formula, case, functional, remark, result
isolated Be⁰–Xe⁰ atom pair, "lowest electronic state found, spin-unrestricted", scalar-relativistic r²SCAN, -, expectation value of S² at a separation of 1.5 Å 0.00; expectation value of S² at a separation of 1.6 Å 2.00; expectation value of S² at a separation of 1.8 Å 0.00; expectation value of S² at a separation of 2 Å 0.00; expectation value of S² at a separation of 2.2 Å 0.00; expectation value of S² at a separation of 2.4 Å 0.00
diffusion of the Sc self-interstitial along the coincidence interface of Al3Sc(111) with two sheets of graphene, "matched at 3:16 surface cells, rotated by 30°, graphene strained by 1.8% and 1.8%", RPBE+D4, the same calculation in r2SCAN missed its lab check; an idealized interface, migration energy barrier in the [10-1] direction 0.69 eV; migration energy barrier in the [-12-1] direction 0.69 eV